chemisorbed I atom on acac-modified Ru(0001) (ligand density 2.5 nm⁻²), 1.59 nm² cell, acac: acetylacetonate / rev-vdW-DF2 (remark: this method missed its lab check on clean surfaces) / energy of adsorption (negative = exothermic): -3.40 eV